compound	space group	case	theory	remark	result
an O vacancy with added H near the interface of HfO2 on Si(001)	-	2.7 Å into the amorphous HfO2 from interface 1, the upper (001) face of Si against HfO2	DFT-HSE06	one site in one model; the passivant doesn't stay bonded at the defect; its depth differs with its charge	net spin polarization N↑ − N↓ in charge state +3 0.00 μB; minimum bond length at the H atom (H–O bond), charge state +3 0.982 Å; intrinsic atomic orbital charge, H atom, q = +3 0.38 e
SiO₂/4H-SiC (polar faces)	-	Si atom (bonded to 4 O at 1.56 to 1.81 Å; 3.0 Å from the defect's centre; 4.8 Å into the amorphous SiO2 from the interface at the C face (000-1) of 4H-SiC) at an O vacancy (charge +2; 2.5 Å into the amorphous SiO2 from the interface at the C face (000-1) of 4H-SiC) in a stack	PBEsol ΔSCF on HSE06 geometries	atoms' shifts narrowly missed their lab check; one small model of the interface; atoms move off their sites; a final state kept from drawing electrons into an empty level; the frozen core made Si's shifts 12% too large in test molecules; includes this model's interface dipole	final-state shift ΔE_final(Si 2p) vs. the mean line inside defect-free 4H-SiC 1.47 eV
out-diffusion of hydrogen at the stepped (211) surface of rhodium	-	1.4 × 10¹⁴ H atoms/cm², migration from the most favorable site 2.15–4.3 Å deep to the most favorable one no deeper than 2.15 Å	rev-vdW-DF2	this method missed its lab check	overall classical barrier height (ZPE excluded) 0.42 eV; zero-point energy correction to the barrier 0.09 eV; attempt frequency ν_0 (T = 300 °C) 5.8e+12 s⁻¹
monoclinic hafnium oxide	No. 14	Sr–Li complex (Sr_Hf–Liᵢ), M_tot = 1 μ_B at q = 0, M_tot = 0 μ_B at q = -1, metastable state at q = -1	DFT-r2SCAN	one charge is never the lowest (negative U); such values missed their lab check	effective mode energy in charge state 0, one-dimensional 0/-1 configuration coordinate 19 meV; Franck–Condon shift d_FC in charge state -1, from the geometry of charge state 0 1.44 eV; Huang-Rhys parameter for charge state -1, from the relaxed geometry of charge state 0 55; effective mode energy in charge state -1, one-dimensional 0/-1 configuration coordinate 22 meV; emission FWHM at 0 K for electron capture in charge state 0 0.53 eV
first intermediate in the aqueous oxidation of the Ge-Ge bond of GeH(OH)2-GeH3 (a cluster model of germanium) by H2O2 with HF	-	3 further explicit waters, etchant at 1 mol/L, its parts already together, multistep oxidation; at this point: adduct	B3LYP-D4/C-PCM	-	Ge-Ge bond distance (bond to the leaving group) 2.438 Å
silicon-I	-	Au–Ge complex (Au_Si–Ge_Si), charge 0, spin 3/2, about C3v symmetry, nucleus: Si with 4 Si at 2.35 to 2.36 Å, 6.02 Å from the atom with the most spin, mean of 3 alike	DFT-HSE06	the ground state is unsure	integrated spin magnetization in the atom's Voronoi volume 0.033 electrons; s-orbital spin population in the atom's PAW sphere 0.002 electrons; l = 1 component of the spin population in the atom's PAW sphere 0.013 electrons; N_d↑ − N_d↓ in the atom's PAW sphere 0.001 electrons
alpha-Al2O3	R-3c	C on Al's site next to C on Al's site, charge -2, Ci symmetry, local vibrational mode: the 5th highest of 5	DFT-r2SCAN	its lab check passed, but had no case like this	harmonic wavenumber 1019 cm-1; harmonic LVM frequency ω of the doubly ¹³C-labeled defect (both ¹²C replaced) 1008 cm-1
(101) surface of α-cristobalite SiO₂ with 4.9 Q³ silanols/nm²	-	band of the O-H stretch of OH bonded to Si (one mode per cell) at the reacting site before the step Ta-O-H* + HfCl4 → Ta-O-HfCl3* + HCl (earlier: TaCl5 binds at O-H and loses Cl as HCl, then H2O replaces the grafted group's Cl with OH, releasing HCl (four times)), 1.6 nm² supercell	r2SCAN+rVV10	-	average bond length for the stretching mode 0.964 Å; Cartesian IFC between the bonded atoms in the bond direction 48.9 eV/Å²
neutral 180° domain wall in monolayer GeSe of the SnS type	-	at +2% strain along the armchair axis with the other axis held, started on a row with an upper metal, two walls per 10 cells	r2SCAN+rVV10	not checked against measurements; the wall may be at a saddle, and functionals differ widely	domain-wall energy per unit length (negative when stripes are favoured) 190.48 meV/Å; wall width from the steepest gradient between rows 4.3 Å; maximum polar displacement between domain walls normalized to the single-domain value 1.08
polar orthorhombic (Pca21) Hf0.75Zr0.25O2 with Si on 6.25% of the cation sites	-	stress-free, one quasi-random Hf23Zr7Si2O64 cell, single domain, axis 1 the long one and 3 along the polarization as counted from fluorite	DFT-PBEsol	not checked against measurements	elastic constant C44 79 GPa; elastic constant C55 45 GPa; elastic constant C66 96 GPa
gaseous HfH	-	name: hafnium monohydride	binary-encounter-Bethe (BEB) theory on G0W0 levels//ωB97X-D3(BJ)	not checked against measurements	⟨σ_ion v⟩ for Maxwellian electrons at kT_e = 2 eV 2.1e-15 m³/s; ⟨σ_ion v⟩ for Maxwellian electrons at kT_e = 3 eV 8.9e-15 m³/s; ⟨σ_ion v⟩ for Maxwellian electrons at kT_e = 5 eV 3.2e-14 m³/s; ⟨σ_ion v⟩ for Maxwellian electrons at kT_e = 10 eV 9.7e-14 m³/s
amorphous In-Ga-Zn oxide (In:Ga:Zn = 2:1:3)	-	O atom (neighbours Zn at 1.96 Å (which has 4 O), Ga at 1.99 Å (5 O), Zn at 2.03 Å (4 O), Zn at 2.06 Å (4 O); 3.7 Å from the defect) at interstitial H (charge -1; as H on metal; nearest metals Zn at 1.7 Å, Zn at 1.7 Å, Zn at 2.6 Å, Zn at 2.7 Å and Zn at 3.0 Å)	DFT-r2SCAN	not checked against measurements; a learned potential made the glass; usually not the lowest form at this charge; includes a lasting rearrangement of the glass; without the cell's charged background, about 0.2 eV higher per unit of positive charge; with the core hole its sign may differ	O 1s binding energy shift in the initial-state approximation, relative to the O mean in the pristine film -0.08 eV; initial-state O 1s core-level binding energy shift relative to the same atom in the defect-free structure -0.71 eV
reaction Hf(CH3O)(MeCp)2(CH3)(NH2)* → Hf(CH3O)(MeCp)2(NH2)* + CH3* on Hf/N-terminated HfN(100)	-	-	harmonic transition-state theory on optB88-vdW//rev-vdW-DF2	the same calculation in rev-vdW-DF2 missed its lab check on barriers; only an estimate, as no saddle converged	base-10 logarithm of the forward reaction rate constant in s⁻¹ at 200 °C 3.4; base-10 logarithm of the forward reaction rate constant in s⁻¹ at 300 °C 5.1; base-10 logarithm of the forward reaction rate constant in s⁻¹ at 400 °C 6.3; common logarithm of the rate constant of the back reaction in s⁻¹ per site, at 300 °C and unit coverages -5.4
solid Fe2(C2H4OSe2)(CO)6 (C2H4OSe2 has SMILES [Se-]COC[Se-])	-	molecular crystal, space group P21, 2 formula units per primitive cell, an ordered model of a disordered crystal	r2SCAN+rVV10//rev-vdW-DF2	the same calculation in rev-vdW-DF2 missed its lab check on differences between like compounds; melting and decomposition are ignored	log₁₀[p_vap(25 °C)/Pa] -2.3; log₁₀[p_vap(75 °C)/Pa] 0.5; log₁₀[p_vap(125 °C)/Pa] 2.5; sublimation point at 1 Torr 387 K
(0001)-oriented beta-Si₃N₄ with surface concentrations of 6.0 NH₂/nm2 and 6.0 NH/nm2	-	reaction N-Ta(NH2)(NMe2)3* + NH3 → N-Ta(NH2)2(NMe2)2* + HNMe2 (co-reactant's ligand exchange; following N-H* + Ta(NMe2)5 → N-Ta(NMe2)4* + HNMe2 and then N-Ta(NMe2)4* + NH3 → N-Ta(NH2)(NMe2)3* + HNMe2; the grafted Ta is bonded to one NH of the surface), 1.50 nm² surface cell	HSE06-D3(BJ)//r2SCAN+rVV10 with a ωB97M-V cluster correction	r2SCAN+rVV10 missed its lab check on barriers	E_act (adsorbed reactants → TS) 0.92 eV; barrier height measured from the separated reactants 0.47 eV; reverse activation barrier E_a,r with respect to the adsorbed products 0.52 eV; overall energy barrier including desorption (largest rise from any state to a subsequent one) 0.92 eV
β-Ga2O3	C2/m	Li on Ga's site next to Ti on Ga's site, charge +1, spin 1, on the Ga site with 4 O at a mean 1.84 Å and the Ga site with 6 O at a mean 2.00 Å, about C1 symmetry, nucleus: Ga with 4 O at 1.82 to 1.89 Å, 4.73 Å from the atom with the most spin	DD-PBE0 on HSE06 geometries	-	⁶⁹Ga quadrupolar coupling constant C_Q 21.9 MHz; integrated spin magnetization in the atom's Voronoi volume -0.006 electrons
zirconium disilicide	No. 63	vacancy-mediated migration of Ca, substitutional on the Si site, bound to V_Si, lattice parameters c < a < b, chemical-potential bounds set by elemental phases or spontaneous vacancies, no competing compounds	optB86b-vdW on r2SCAN geometries	the same calculation in r2SCAN missed its lab check; diffusion in real samples may be far faster	Zr-rich activation energy for diffusion via equilibrium vacancies 0.68 eV; Si-rich activation energy for diffusion via equilibrium vacancies 1.68 eV
(100) slab in vacuum with 8 cation layers cleaved from bulk rock-salt AlN (space group Fm-3m)	-	(2×2) surface cell of 32 Å², 3 H₂O adsorbed per side	r2SCAN+rVV10	not checked against measurements; it may have no barrier to the lower form; only metastable	mean interplanar spacing of cation planes 1 and 2 over both film surfaces, indexed from each surface inwards 2.096 Å; mean interplanar spacing of cation planes 2 and 3 over both film surfaces, indexed from each surface inwards 2.008 Å; mean interplanar spacing of cation planes 3 and 4 over both film surfaces, indexed from each surface inwards 2.018 Å; mean interplanar spacing of cation planes 4 and 5 over both film surfaces, indexed from each surface inwards 2.015 Å
GaP:C (F-43m, [C] = 1.5×10²¹ cm⁻³, 6.25% of the Ga sublattice)	-	periodic dopants in charge state q = 0, undoped lattice parameters from r2SCAN, w/o SOC	LAK on r2SCAN geometries	not checked against measurements; one dopant per cell can't show mixed charge states	number of itinerant carriers in the host bands per dopant 0.00
ordered AlSb₀.₁₂₅As₀.₈₇₅	No. 216	N interstitial, atomically ordered alloy, growth limit most favourable to defect formation, nitrogen chemical potential of -2.71 eV measured from the element	r2SCAN with HSE06 band edges	a lower state may be missing; not checked against measurements	formation energy in the +1 charge state with the Fermi level at the valence band maximum 3.73 eV; formation energy in the 0 charge state with the Fermi level at the valence band maximum 4.00 eV; formation energy in the -1 charge state with the Fermi level at the valence band maximum 5.19 eV; formation energy in the -2 charge state with the Fermi level at the valence band maximum 6.49 eV; formation energy in the -3 charge state with the Fermi level at the valence band maximum 7.53 eV; energy of defect formation with the Fermi level at the gap centre 4.00 eV
amorphous 1:4:1 indium-gallium-zinc oxide	-	O atom (bonded to 1 In, 1 Ga and 1 Zn; 3.96 Å from the defect) at interstitial H (charge +1; as a hydroxyl; nearest metals Ga at 2.4 Å, Zn at 2.5 Å, In at 2.6 Å, In at 2.8 Å and Zn at 3.4 Å)	HSE06 on r2SCAN geometries	such values missed their lab check; a learned potential made the glass	nuclear quadrupole coupling constant C_Q of ¹⁷O 5.73 MHz
substitution equilibrium [Ge(OH)₆]²⁻ + C₂H₅NO₂ ⇄ [Ge(C₂H₃NO₂)(OH)₄]²⁻ + 2 H₂O in aqueous medium	-	ligand, in any protonation state: acetohydroxamate	r2SCAN-D4/SMD//B3LYP-D4 with 12 explicit outer waters	not checked against measurements, and ωB97M-V/SMD's mean absolute error on binding constants is 2.5 log units	log K at 25 °C 6.3
NbC	Fm-3m	N trapped at a vacancy of C, N next to 6 Nb, including the vacancy's formation, N taken from NH3 with release of H2, removed C referred to the pure element	DFT-r2SCAN	not checked against measurements; the defect's cell may have distorted, which slightly raises its energy	heat of solution without zero-point correction -0.01 eV; zero-point-corrected energy of solution ΔE_sol -0.45 eV
subsurface interstitial P under the Si/Ti-terminated C54-TiSi2(131) surface	-	axes a < b < c, 1.4 P atoms/nm², most stable site up to 2.15 Å deep	r2SCAN+rVV10 on rescaled rev-vdW-DF2 geometries	the same calculation in rev-vdW-DF2 missed its lab check on pure metals; a host atom moved far off its site; metastable, as a structure with a displaced host atom lies over 1 eV lower	ΔE_abs for PH₃(g) → P(abs) + 3/2 H₂(g) (negative if exothermic) 2.37 eV; E_rel with respect to P_ads 4.12 eV
gas-phase ligand exchange Al(CH3CH(CH3)O)(CH3)2 + GeH4 → AlH(CH3)2 + GeH3OCH(CH3)2	-	-	ωB97X-D3(BJ)	-	r(Al–H) for the bond formed in the first product 1.59 Å; Mayer bond order of the new Al-H bond in the first product 0.94; q_Al (Hirshfeld, product 1) 0.55 e; r_Ge–O (new bond in product 2) 1.78 Å; BO_Mayer(Ge–O) of the new bond in product 2 0.99; Hirshfeld charge on Ge in the second product 0.37 e
an O vacancy with added H near the interface of amorphous La2O3 on amorphous SiO2	-	1.8 Å into the amorphous La2O3 from interface 1	DFT-HSE06	one site in one model; the passivant doesn't stay bonded at the defect; includes a wider rearrangement of the stack; an unsure charge correction; this method missed its lab check	(+3/+1) charge transition level above the VBM of amorphous La₂O₃ 3.19 eV
gas-phase dissociation Nb(NMe2)4⁺ → Nb(NMe2)3 + NMe2⁺ (rearranged)	-	-	ωB97M-V//ωB97X-D3(BJ)	not checked against measurements	E_diss at 0 K 4.35 eV
sphalerite-type AlN with Ga and Lu occupying 16.7% and 16.7% of the cation sublattice, respectively	-	fully relaxed, single Al₃₂Ga₈Lu₈N₄₈ SQS	DFT-PBEsol	not checked against measurements	a lattice parameter 4.512 Å
hydroxylated m-ZrO₂(1̄11) slab with 4.5 bridge-bonded OH per nm² of surface	-	N atom (in C3H9NOZr; bonded to 2 C and Zr) of the adsorbed product of the step (O)2Zr(NEtMe)2* + H2O → (O)2Zr(NEtMe)(OH)* + HNEtMe (earlier: Zr(NEtMe)4 binds at O-H and loses NEtMe as HNEtMe, then the grafted group loses NEtMe as HNEtMe to another O-H), coverage = 0.75/nm2	r2SCAN on r2SCAN+rVV10 geometries	the product may have lower forms	ground-state Bader charge of N -1.30 e; final-state partial charge on N from Bader analysis, including the charge of the core hole -1.21 e; core-hole-induced increase in the adsorbate's Bader electron count (overestimates CT) 0.24
one N₂ molecule on free-standing monolayer 1H-MoS₂ with two S vacancies, one in each face at the closest possible separation	-	-	r2SCAN+rVV10	r2SCAN+rVV10 missed its lab check on the few such cases measured; the gas bonds to the opening on its way, and may stay there; the molecule can also react with the sheet	permeation transition-state energy relative to the gas phase 0.74 eV; permeation barrier height E(TS) − E(physisorbed) 0.89 eV
interfacial Ni at coincident Ru(0001)/TiN(001)	-	interfacial solute density of one atom per 1.01 nm², 16:11 surface cells in coincidence at 4.3°, TiN side strained by 3.1% and -0.2%	DFT-r2SCAN	not checked against measurements; an idealized interface, with no sites tried inside the TiN	fracture-surface segregation energy of a solute in Ru, from a bulk substitutional site to the Ru fracture surface, negative if bound -0.46 eV
dissociation of adsorbed Si₂H₆ into 2 adsorbed SiH₃ on the Si-terminated NbSi₂(101̄2) surface precovered with 9.1 Cl per nm²	-	1.53 nm² surface supercell	rev-vdW-DF2	this method missed its lab check on clean surfaces' barriers; the surface itself rearranges; the layer rearranges into a lower form than its reference; an adsorbed state may be short-lived; it may split as it lands; the layer has a lower arrangement that the search missed; counts from the reactant's rearranged layer; the top may be too high, as its layer is in a higher form than the reactant's; the search may have missed a lower arrangement of the layer; may include a further rebuilding of the surface; getting through the layer probably has a higher barrier; only an estimate, as no saddle converged	activation barrier relative to the adsorbed reactant 1.39 eV